First-principles data

Task: estimate the r2SCAN result for the (101) surface of Ti4NbGe3 (I4/mcm) (4.5 Å film).
Answer: density of states within about 0.2 eV of the Fermi level 1.015 states/eV per atom

Q: What does PBEsol give for a (110) film of Pt3Pd2 (about 8 Å thick ({100} on the underlying cubic axes), with Cu for the outermost Pd)?
A: The density of states within about 0.2 eV of the Fermi level is 1.591 states/eV per atom.